| formula | symmetry | system | functional | remark | result |
|---|---|---|---|---|---|
| Nb3Se4 | P63/m | point defect Lu_{Nb}, 1 in 12 | r2SCAN+SOC | - | density of states within about 0.4 eV of the Fermi level 0.321 states/eV per atom |
| SrMoF6 | R-3 | - | r²SCAN | - | lattice constant a 6.209 Å; lattice constant c 14.95 Å |
| LaRhGa | P4/nmm | (100)-oriented surface, 4.3 Å film | r²SCAN | - | mean distance to the nearest neighbour 2.562 Å; distance between the film's outermost nuclei 2.509 Å; shortest distance between two atoms 2.526 Å |
| Sc7NiI12 | R-3 | neutral Sc interstitial, 40-atom cell, from the pure elements | PBEsol | doubtful | formation energy 0.74 eV |
| Zr3Ta4C7 | P1 | neutral point defect V_{C} (site 3 of 7), 42-atom cell | LDA | - | density of states within about 0.4 eV of the Fermi level 0.260 states/eV per atom |
| Ti3In | Pm-3m | - | HSE06 | - | density of states within about 0.4 eV of the Fermi level 0.856 states/eV per atom |
| VMoRu | P4/nmm | (100)-oriented surface, 6.0 Å film | r2SCAN+D3(BJ) | - | surface energy 3.56 J/m2 |
| MnO2 (manganese dioxide) | I4/m | (110)-oriented surface, 20.6 Å film | r²SCAN | not the ground state | largest spin moment on one atom 2.689 μB |
| InGa5Al2Sb8 | P1 | neutral Al vacancy (site 1 of 2), 32-atom cell, from the pure elements | vdW-DF3-opt2 | doubtful: it includes the strain energy of another functional's geometry | formation energy 1.56 eV |
| TiRhPdCu | Pmmm | neutral point defect Pd_{Ti}, 32-atom cell, from the pure elements | HSE06 | doubtful: it includes the strain energy of another functional's geometry | formation energy 2.29 eV |
| LaAsS | Pnma | point defect P_{S}, 1 in 8 | rVV10 | - | net spin moment of the cell 0.985 μB; largest spin moment on one atom 0.226 μB |
| TaCo2Al5 | I4/mmm | (100) surface, 3.9 Å film | PBEsol+SOC | - | density of states within about 0.2 eV of the Fermi level 0.968 states/eV per atom; largest spin moment on one atom 0.753 μB; largest orbital moment on one atom, in size 0.037 μB |
| TiRuSi | Pnma | (010)-oriented surface, 5.9 Å film | mTASK | - | density of states within about 0.2 eV of the Fermi level 0.597 states/eV per atom |
| HgGeSe | Pmn21 | (100)-oriented surface, 9.7 Å film | PBEsol | - | theoretical band gap 0.43 eV |
| Cs2PbF6 | P-3m1 | (11-20)-oriented surface, 6.4 Å film | HSEsol | doubtful: it includes the strain energy of another functional's geometry | surface energy 0.22 J/m2 |
| ErNiAl | P-62m | - | SevenNet-l3i5 (machine-learned potential) | - | volume 17.7 Å³/atom |
| HfZrGe2As2 | P4mm | point defect Si_{As} (5-fold site), 1 in 8 | r²SCAN | - | density of states within about 0.4 eV of the Fermi level 0.322 states/eV per atom |
| Ba4BiSe2 | I41/amd | neutral point defect Bi_{i}, 28-atom cell | AM05 | - | density of states within about 0.4 eV of the Fermi level 0.409 states/eV per atom |
| In3Se2S | P3m1 | neutral point defect Se_{S} (site 2 of 2), 36-atom cell, from the pure elements | PBEsol+D3(BJ) | doubtful: it includes the strain energy of another functional's geometry | formation energy 0.27 eV |
| Fe4NiAl5 | P4/mmm | (110)-oriented surface, 6.1 Å film | EAM (force field) | - | surface energy 1.28 J/m2 |
| HfZr5C4 | C2/m | - | MACE-MPA-0 (machine-learned potential) | - | volume 15.5 Å³/atom |
| Ti2Pt9Ge | P4/mmm | neutral point defect V_{Pt} (site 3 of 4), 24-atom cell | MGGAC | doubtful: the average over energy may be far from the value at the Fermi level itself, and can even change the other way | density of states within about 0.4 eV of the Fermi level 0.407 states/eV per atom |
| Pd2SnSe3 | P-3m1 | - | PET-OMat-S (machine-learned potential) | - | lowest optical phonon at the zone centre (negative if imaginary) 66.93 cm⁻¹ |
| Au3Ag2In4 | P3m1 | neutral point defect In_{Au} (next to 4 Ag and 4 In), 36-atom cell, from the pure elements | r2SCAN+SOC | doubtful: it includes the strain energy of another functional's geometry | formation energy 0.45 eV |
| RuCu4Ni4 | I4/mmm | - | HSE06 | - | formation energy 0.06 eV/atom |
| LaLuO3 (lanthanum lutetium oxide) | P63/mmc | (11-20)-oriented surface, 7.6 Å film | TM | - | electron affinity 1.87 eV |
| GeS2 (germanium disulfide) | I-42d | point defect Cu_{Ge}, 1 in 10 | PBEsol | - | net spin moment of the cell 0.972 μB; largest spin moment on one atom 0.111 μB |
| Ag2MnCr2S6 | C2/m | (010)-oriented surface, 5.1 Å film | LDA | - | magnetic moment 0.51 μB/atom |
| Pd3Ni7 | P-6m2 | - | LDA | doubtful: it includes the strain energy of another functional's geometry | formation energy 0.13 eV/atom |
| TeO3 (tellurium trioxide) | - | 2D sheet | HSEsol | - | theoretical widest gap near the Fermi level 4.675 eV; theoretical gap between filled and empty levels 4.675 eV |
| Co3Sn7 | Im-3m | neutral point defect V_{Sn} (7-fold site), 40-atom cell, Co-rich | LDA | doubtful: it includes the strain energy of another functional's geometry | formation energy 0.40 eV |
| Pt2GaSi | P21/m | (001)-oriented surface, 18.7 Å film | LDA | doubtful: it includes the strain energy of another functional's geometry | surface energy 1.56 J/m2 |